Calculations on β-silver(I) telluride (P2_1/c, No. 14) with r2SCAN+rVV10 yield a density of 8.18 g/cm³, an energy above competing phases of 44 meV/atom and a cohesive energy of 2.97 eV/atom. Experimentally, Ag2Te (P21/c) has a density of 8.4 g/cm³ (hessite, monoclinic, specific gravity of mineral) and a cohesive energy of 2.82 eV per atom (heats of formation).
With r2SCAN+rVV10, we obtain for Ce2GdRb5S8 (Cm, No. 8) a density of 3.96 g/cm³, an energy above competing phases of 15 meV/atom and a cohesive energy of 4.49 eV/atom.
With r2SCAN+rVV10, we obtain for BaY2Sn2Se (Pmmn) a density of 5.87 g/cm³, an energy above competing phases of 46 meV/atom, a cohesive energy of 4.77 eV/atom and a states at Fermi level of 0.40 per eV per atom.
With r2SCAN+rVV10, we obtain for TlAgTe2 (P4/nmm) a density of 8.02 g/cm³, an energy above competing phases of -4 meV/atom, a cohesive energy of 2.82 eV/atom and a states at Fermi level of 0.41 per eV per atom.
With r2SCAN, we obtain for Ag5Ba2Mg5 (Pmmm, No. 47) a density of 5.21 g/cm³, an energy above competing phases of 33 meV/atom, a cohesive energy of 2.43 eV/atom and a states at Fermi level of 0.46 per eV per atom.
Calculations on Y4Sc3S8 (R-3m) with r2SCAN yield a density of 3.99 g/cm³, an energy above competing phases of 23 meV/atom, a cohesive energy of 5.74 eV/atom and a states at Fermi level of 0.36 per eV per atom.
Calculations on Ba4Na3OSi (I4/mcm, No. 140) with r2SCAN+rVV10 yield a density of 3.10 g/cm³, an energy above competing phases of 90 meV/atom, a cohesive energy of 2.94 eV/atom and a states at Fermi level of 0.20 per eV per atom.
Calculations on InAl4As5 (P21) with r2SCAN yield a density of 4.16 g/cm³, an energy above competing phases of 8 meV/atom and a cohesive energy of 3.68 eV/atom.
With r2SCAN0, we obtain for neodymium(III) oxide (Ia-3, No. 206) a density of 6.53 g/cm³. In experiments on it, the density is 6.515 g/cm³ (cubic).
Calculations on GaLiMg2Te4 (I-42m, No. 121) with r2SCAN+rVV10 yield a density of 4.18 g/cm³, an energy above competing phases of 10 meV/atom and a cohesive energy of 3.15 eV/atom.
Calculations on Ag5Nb8O24 (P222, No. 16) with r2SCAN yield a density of 5.91 g/cm³, a cohesive energy of 5.83 eV/atom and a states at Fermi level of 0.226 per eV per atom.
Calculations on As6Mg4Rh7 (Im-3m, No. 229) with revTPSS yield a density of 8.05 g/cm³ and a states at Fermi level of 0.36 per eV per atom.